| Compound | System | Method | Remark | Result |
|---|---|---|---|---|
| gas-phase formation of GeCl(CH3)3 and Al(CH3)2Cl from GeCl2(CH3)2 and Al(CH3)3 via ligand exchange | - | PW6B95-D3(BJ)//ωB97X-D3(BJ) | not checked against measurements | activation enthalpy ΔH‡ at 298 K for the singlet pathway from isolated reactants 48.6 kJ/mol |
| abstraction reaction IrH(CO)4 + Cl → Ir(CO)4 + HCl in the gas phase | - | PBE0-D3(BJ)//ωB97X-D3(BJ) | the same calculation in ωB97M-V missed its lab check on activation energies; strong spin-orbit coupling is left out | enthalpy of activation at 298 K (doublet pathway, from separated reactants) -57.5 kJ/mol |
| the gas-phase ligand exchange WH2Cp2 + SiCl4 → WHCp2Cl + SiHCl3 | - | ωB97M-V//ωB97X-D3(BJ) | not checked against measurements | activation enthalpy ΔH‡ at 298 K for the singlet pathway from isolated reactants 147.3 kJ/mol |
| insertion channel of the gas-phase SiHCl + Sn(CH3)4 reaction leading to Sn(SiHClCH3)(CH3)3 | - | r²SCAN-D4//ωB97X-D3(BJ) | the same calculation in ωB97M-V missed its lab check on activation energies | activation enthalpy ΔH‡ at 298 K for the singlet pathway from isolated reactants -8.6 kJ/mol |
| ZrCl4 + CH3CH(CH3)OH → Zr(CH3CH(CH3)O)Cl3 + HCl (protonolysis, gas phase) | - | PW6B95-D3(BJ)//ωB97X-D3(BJ) | the same calculation in ωB97M-V missed its lab check on activation energies | activation enthalpy ΔH‡ at 298 K for the singlet pathway from isolated reactants -3.2 kJ/mol |
| protonolysis reaction AlH(CH3)2(g) + H2(g) → AlH2(CH3)(g) + CH4(g) | - | CCSD(T)//ωB97X-D3(BJ) | the same calculation in ωB97M-V missed its lab check on activation energies | activation enthalpy ΔH‡ at 298 K for the singlet pathway from isolated reactants 115.6 kJ/mol |
| gas-phase abstraction Rh(EtCp)(cod) + CH3 → Rh(cyclo[C(CH2CH2)CHCHCHCH])(cod) + CH4 | cod: 1,5-cyclooctadiene | r²SCAN-D4//ωB97X-D3(BJ) | the same calculation in ωB97M-V missed its lab check on activation energies | enthalpy of activation at 298 K (doublet pathway, from separated reactants) 40.4 kJ/mol |
| gas-phase formation of TaBr4I and SiH2BrI from TaBr5 and SiH2I2 via ligand exchange | - | ωB97M-V//ωB97X-D3(BJ) | not checked against measurements | activation enthalpy ΔH‡ at 298 K for the singlet pathway from isolated reactants 63.8 kJ/mol |
| vapor-phase exchange reaction [Nb(N(CH3)2)5] + Al(CH3)3 → [Nb(N(CH3)2)4(CH3)] + [Al(N(CH3)2)(CH3)2] | - | PBE0-D3(BJ)//ωB97X-D3(BJ) | not checked against measurements; the saddle lies below the separated products | activation enthalpy ΔH‡ at 298 K for the singlet pathway from isolated reactants -20.6 kJ/mol |
| gas-phase protolysis TaH3Cp2 + CH3C(O)OH → TaH3(CH3C(O)O)Cp + CpH | - | r²SCAN-D4//ωB97X-D3(BJ) | the same calculation in ωB97M-V missed its lab check on activation energies; part of the path wasn't followed, so the barrier may be higher | activation enthalpy ΔH‡ at 298 K for the singlet pathway from isolated reactants 119.7 kJ/mol |
| gas-phase H2O activation by RhCl3 through oxidative addition to yield RhH(OH)Cl3 | - | r²SCAN-D4//ωB97X-D3(BJ) | the same calculation in ωB97M-V missed its lab check on activation energies; a ground state's spin is unsure | enthalpy barrier at 298 K with respect to the free reactants on the triplet potential energy surface 51.2 kJ/mol |
| bimolecular gas-phase abstraction step CF3 + SiH(CH3)3 → CHF3 + SiH(CH2)(CH3)2 | - | PBE0-D3(BJ)//ωB97X-D3(BJ) | the same calculation in ωB97M-V missed its lab check on activation energies | enthalpy of activation at 298 K (doublet pathway, from separated reactants) 25.0 kJ/mol |
| gas-phase oxidative addition IrCp + NH3 → IrH(NH2)Cp | - | PW6B95-D3(BJ)//ωB97X-D3(BJ) | the same calculation in ωB97M-V missed its lab check on activation energies; strong spin-orbit coupling is left out | enthalpy barrier at 298 K with respect to the free reactants on the triplet potential energy surface -72.8 kJ/mol |
| gas-phase abstraction Rh(EtCp)(chd) + CH3 → Rh(cyclo[C(CHCH3)CHCHCHCH])(chd) + CH4 | chd: 1,3-cyclohexadiene | PBE0-D3(BJ)//ωB97X-D3(BJ) | the same calculation in ωB97M-V missed its lab check on activation energies | enthalpy of activation at 298 K (doublet pathway, from separated reactants) 20.2 kJ/mol |
| gas-phase oxidative addition CuCp + CH3CH2I → Cu(C2H5)CpI | - | PW6B95-D3(BJ)//ωB97X-D3(BJ) | the same calculation in ωB97M-V missed its lab check on activation energies; backside and radical paths weren't searched | activation enthalpy ΔH‡ at 298 K for the singlet pathway from isolated reactants -41.9 kJ/mol |
| the gas-phase protolysis TaI5 + H2O2 → Ta(OOH)I4 + HI | - | PW6B95-D3(BJ)//ωB97X-D3(BJ) | the same calculation in ωB97M-V missed its lab check on activation energies | activation enthalpy ΔH‡ at 298 K for the singlet pathway from isolated reactants 18.8 kJ/mol |
| gas-phase protolysis Ta((CH3)3CN)(N(CH3)2)3 + CH3OH → Ta((CH3)3CN)(N(CH3)2)2(CH3O) + HN(CH3)2 | - | ωB97M-V//ωB97X-D3(BJ) | this method missed its lab check on activation energies | activation enthalpy ΔH‡ at 298 K for the singlet pathway from isolated reactants -25.3 kJ/mol |
| gas-phase formation of Al(C2H5)2Cl and Si(CH2CH3)(CH3)3 from Al(C2H5)3 and SiCl(CH3)3 via ligand exchange | - | PBE0-D3(BJ)//ωB97X-D3(BJ) | not checked against measurements | activation enthalpy ΔH‡ at 298 K for the singlet pathway from isolated reactants 74.3 kJ/mol |
| gas-phase reaction Cu(iPr-amd) + NH2 → Cu(CH3CH(CH3)NC(CH3)NC(CH3)CH3) + NH3 | iPr-amd: N,N'-diisopropylacetamidinate | ωB97M-V//ωB97X-D3(BJ) | this method missed its lab check on activation energies; the saddle lies below the separated products | enthalpy of activation at 298 K (doublet pathway, from separated reactants) -113.3 kJ/mol |
| protonolysis reaction Hf(CH3O)2(NH2)2(g) + NH3(g) → Hf(CH3O)(NH2)3(g) + CH3OH(g) | - | CCSD(T)//ωB97X-D3(BJ) | the same calculation in ωB97M-V missed its lab check on activation energies; the saddle lies below the separated products; its basis overbinds saddles with such heavy atoms, so the barrier is probably too low | activation enthalpy ΔH‡ at 298 K for the singlet pathway from isolated reactants 17.6 kJ/mol |
| Nb(N(CH3)2)5 + Si2H6 → NbH(N(CH3)2)4 + CH3N(CH3)SiH2SiH3 (gas phase) | - | PW6B95-D3(BJ)//ωB97X-D3(BJ) | not checked against measurements | activation enthalpy ΔH‡ at 298 K for the singlet pathway from isolated reactants 36.7 kJ/mol |
| gas-phase formation of SiH2ClCH3 and SiH3CH3 from SiHCl(CH3)2 and SiH4 via ligand exchange | - | PW6B95-D3(BJ)//ωB97X-D3(BJ) | not checked against measurements | activation enthalpy ΔH‡ at 298 K for the singlet pathway from isolated reactants 259.1 kJ/mol |
| gas-phase abstraction Co(tmeda)Cl2 + O → Co(CH3N(CH2)CH2CH2N(CH3)CH3)Cl2 + OH | tmeda: tetramethylethylenediamine | r²SCAN-D4//ωB97X-D3(BJ) | the same calculation in ωB97M-V missed its lab check on activation energies; the saddle lies below the separated products; a far lower saddle may exist | quartet-path enthalpy barrier at 298 K measured from the separated reactants -179.5 kJ/mol |
| the gas-phase protolysis WCl5 + H2O2 → W(OOH)Cl4 + HCl | - | CCSD(T)//ωB97X-D3(BJ) | the same calculation in ωB97M-V missed its lab check on activation energies; strong spin-orbit coupling is left out; its basis overbinds saddles with such heavy atoms, so the barrier is probably too low | enthalpy of activation at 298 K (doublet pathway, from separated reactants) 8.4 kJ/mol |